| Formula | System | Functional | Remark | Result |
|---|---|---|---|---|
| melt-quenched amorphous O$_{0.6}$La$_{0.2}$Al$_{0.2}$ | selenium on the aluminum site, averaged over sites, E$_F$ = E$_{VBM}$, μ_Se from trigonal Se, μ_Al from fcc Al | r2SCAN | the same calculation in HSE06 failed its lab check; a learned potential made the glass | E$_{form}$ for charge state +3 4.70 eV; E$_{form}$ for charge state +2 5.27 eV; E$_{form}$ for charge state +1 5.31 eV; E$_{form}$ for charge state 0 7.71 eV |
| amorphous AlN | Cu on Al's site, mean over sites, Fermi level at the valence band's top, against fcc Cu and fcc Al | r2SCAN | the same calculation in HSE06 failed its lab check in oxides; a learned potential made the glass | E$_{form}$ for charge state -1 5.94 eV; E$_{form}$ for charge state -2 7.76 eV |
| melt-quenched amorphous O$_{0.6667}$Te$_{0.3333}$ | carbon in an interstitial position, averaged over sites, E$_F$ = E$_{VBM}$, μ$_C$ = E(graphite) per atom | r2SCAN | the same calculation in HSE06 failed its lab check; a learned potential made the glass | E$_{form}$ for charge state +4 -5.22 eV; E$_{form}$ for charge state +3 -3.44 eV; E$_{form}$ for charge state +2 -2.50 eV; E$_{form}$ for charge state 0 1.00 eV |